Calculated properties

| Crystal | System | Theory | Remark | Result |
|---|---|---|---|---|
| clean silicon (001) 2×1 surface under an equibiaxial in-plane strain of −3.0% | reaction Ge2H6(g) → GeH3* + GeH3* (dissociative adsorption; the two halves go to facing atoms of two dimer rows) at whichever two nearby dimer atoms give the lowest path (bare Si and bare Si), A = 2.22 nm² per surface cell | transition-state theory on r2SCAN+rVV10 | this method missed its lab check on barriers; a state with two lone dangling bonds may have a lower, spin-polarized form | log10 of the rate of crossing the barrier in s⁻¹ (from the gas at 1 Torr, per free site, 400 °C) 1.2; log10 of the rate of crossing the barrier in s⁻¹ (from the gas at 1 Torr, per free site, 600 °C) 1.4; log10 of the rate of crossing the barrier in s⁻¹ (from the gas at 1 Torr, per free site, 800 °C) 1.5; log10 of the rate of crossing the barrier in s⁻¹ (from the gas at 1 Torr, per free site, 1000 °C) 1.7; log10 of the rate constant of crossing the barrier in s⁻¹ (from the adsorbed state, 400 °C) 7.3; log10 of the rate constant of crossing the barrier in s⁻¹ (from the adsorbed state, 600 °C) 8.5 |
| H/Si$_{0.5}$Ge$_{0.5}$(100)-(2×1) with 1 H on every dimer atom | reaction Si-H* + AlMe3 → Si-AlMe2* + CH4 (ligand exchange on a hydrogen-ended surface), A = 1.22 nm² per surface cell | transition-state theory on ωB97M-V//r2SCAN+rVV10 | not checked against measurements; one random arrangement of the alloy | log10 of the rate of crossing the barrier in s⁻¹ (from the gas at 1 Torr, per free site, 100 °C) -10.0; log10 of the rate of crossing the barrier in s⁻¹ (from the gas at 1 Torr, per free site, 200 °C) -7.8; log10 of the rate of crossing the barrier in s⁻¹ (from the gas at 1 Torr, per free site, 300 °C) -6.3; log10 of the rate of crossing the barrier in s⁻¹ (from the gas at 1 Torr, per free site, 400 °C) -5.3; log10 of the rate constant of crossing the barrier in s⁻¹ (from the adsorbed state, 100 °C) -4.6; log10 of the rate constant of crossing the barrier in s⁻¹ (from the adsorbed state, 200 °C) -1.0 |
| α-cristobalite SiO$_2$(101) with 4.9 Q3 silanols (single Si-OH) per nm² | reaction O-GaMe2* + O3 → O-GaMe(CH2-OOOH)* (oxidant's insertion; following O-H* + GaMe3 → O-GaMe2* + CH4; the grafted Ga is bonded to one O and one OH of the surface), A = 1.63 nm² per surface cell | transition-state theory on rev-vdW-DF2//r2SCAN+rVV10 | not checked against measurements; one determinant describes ozone poorly | log10 of the rate of crossing the barrier in s⁻¹ (from the gas at 1 Torr, per free site, 100 °C) -4.2; log10 of the rate of crossing the barrier in s⁻¹ (from the gas at 1 Torr, per free site, 200 °C) -2.9; log10 of the rate of crossing the barrier in s⁻¹ (from the gas at 1 Torr, per free site, 300 °C) -2.1; log10 of the rate of crossing the barrier in s⁻¹ (from the gas at 1 Torr, per free site, 400 °C) -1.4 |
| β-Si$_3$N$_4$(0001) with 6.0 × 10^14 cm⁻² NH$_2$ and 6.0 × 10^14 cm⁻² NH | etch step (*N)2(*NH)SiF + CHF3(g) → (*N)2SiF2 + *NH(CHF2) (CHF3 breaking the Si-N back bond (to *NH)), surface area of 1.50 nm² per cell | transition-state theory on r2SCAN+rVV10 | this method missed its lab check on barriers | log10 of the rate of crossing the barrier in s⁻¹ (from the gas at 1 Torr, per free site, 25 °C) -68.0; log10 of the rate of crossing the barrier in s⁻¹ (from the gas at 1 Torr, per free site, 250 °C) -38.7; log10 of the rate of crossing the barrier in s⁻¹ (from the gas at 1 Torr, per free site, 600 °C) -22.9; log10 of the rate constant of crossing the barrier in s⁻¹ (from the adsorbed state, 25 °C) -63.1; log10 of the rate constant of crossing the barrier in s⁻¹ (from the adsorbed state, 250 °C) -31.5; log10 of the rate constant of crossing the barrier in s⁻¹ (from the adsorbed state, 600 °C) -14.6 |
| chlorine-passivated (2×1) reconstruction of the germanium (001) surface, outside the reaction site | reaction AsH3(g) → AsH2* + H* (dissociative adsorption) at the two atoms of one dimer (bare Ge and bare Ge), A = 2.56 nm² per surface cell | transition-state theory on RPBE//r2SCAN+rVV10 | r2SCAN+rVV10 missed its lab check on barriers | log10 of the rate of crossing the barrier in s⁻¹ (from the gas at 1 Torr, per free site, 300 °C) -0.9; log10 of the rate of crossing the barrier in s⁻¹ (from the gas at 1 Torr, per free site, 400 °C) -0.4; log10 of the rate of crossing the barrier in s⁻¹ (from the gas at 1 Torr, per free site, 500 °C) -0.1; log10 of the rate constant of crossing the barrier in s⁻¹ (from the adsorbed state, 300 °C) 5.7; log10 of the rate constant of crossing the barrier in s⁻¹ (from the adsorbed state, 400 °C) 6.8; log10 of the rate constant of crossing the barrier in s⁻¹ (from the adsorbed state, 500 °C) 7.5 |